DFT results

crystal, space group, method, ZnSe–MgSe mixing energy (F-43m endmembers as reference) [meV per atom]
ordered Mg0.5Zn0.5Se, P-4m2, MS0, 11.91